compound, system, theory, remark, result
gaseous TiF4(NCMe), name: (acetonitrile)tetrafluorotitanium, ωB97M-V//ωB97X-D3(BJ), "not checked against measurements; unsure, as CCSD(T) disagrees", first vertical ionization energy 13.26 eV
gaseous ZrCl3(hfac), name: trichloro(hexafluoroacetylacetonato)zirconium, PBE0-D3(BJ)//ωB97X-D3(BJ), not checked against measurements, first vertical ionization energy 10.46 eV; adiabatic ionization energy 9.95 eV; electron affinity at the fixed neutral geometry 2.47 eV; adiabatic electron affinity 3.12 eV; anion vertical electron detachment energy (VEDE) 3.75 eV
gaseous LaCl2(OSiMe3), name: dichloro(trimethylsiloxo)lanthanum, PBE0-D3(BJ)//ωB97X-D3(BJ), not checked against measurements, first vertical ionization energy 9.58 eV; adiabatic ionization energy 8.81 eV; electron affinity at the fixed neutral geometry 1.08 eV; adiabatic electron affinity 1.16 eV; anion vertical electron detachment energy (VEDE) 1.36 eV
gaseous Nb(O)Et3, name: triethyloxoniobium, PBE0-D3(BJ)//ωB97X-D3(BJ), not checked against measurements, first vertical ionization energy 8.98 eV; adiabatic ionization energy (AIE) including structural rearrangement of the cation 7.76 eV; electron affinity at the fixed neutral geometry 0.09 eV; adiabatic electron affinity 0.59 eV; anion vertical electron detachment energy (VEDE) 1.07 eV